DFT results

Nb10CuRh in C2/m, no. 12; MACE-MPA-0 (machine-learned potential) (remark: doubtful: the cell and its end members may not have kept one structure); ΔH_mix relative to Nb5Rh (Cmmm) and Nb5Cu (Cmmm): -1.465 meV per atom